{"formula": "Au3 Cu1 Ni6 Zn2", "sg": "C2/m, monoclinic", "xc": "mBEEF", "remark": "doubtful: it includes the strain energy of another functional's geometry", "mixing energy relative to Ni2AuZn and Ni2AuCu in the P4/mmm structure [meV atom⁻¹]": 1.177}